When a free-standing (111) film of 6 cation layers cut from polar orthorhombic (Pca21) HfO2 (polar axis c, with 1 × (OH⁻ added on the positive face and H⁺ added on the negative face), doped with 1 Al for Hf and 1 interstitial H per 45 Å² cell, dopants in the middle layers) is calculated with LDA on r2SCAN+rVV10 geometries (remark: not checked against measurements), the solution energy E_sol of Al from corundum and H2O, with release of monoclinic HfO2 is 0.843 eV per Al.